fluorinated (-111) facet of m-ZrO2 carrying 18.0 F per square nanometre, reaction Zr(OH)* + 3 F* → Zr vacancy + ZrF3(OH)(g) at a top Zr atom (originally bonded to 6 F; already out on the surface, 6.4 Å from its lattice site), in a rebuilt form of the surface, 1.33 nm² cell by rev-vdW-DF2//r2SCAN+rVV10 (remark: not checked against measurements; includes a rearrangement of the surface; the surface has many rebuilt forms, and lower ones may exist; the surface is metastable, as it has a lower form) -> etch product desorption energy 1.88 eV
amorphous GaF3, reaction Ga(C2H5)* + 2 F* → Ga vacancy + GaF2(C2H5)(g) at a top Ga atom (originally bonded to 5 F), 1.39 nm² cell by r2SCAN+rVV10 (remark: not checked against measurements; one site of one small amorphous model) -> etch product desorption energy 3.32 eV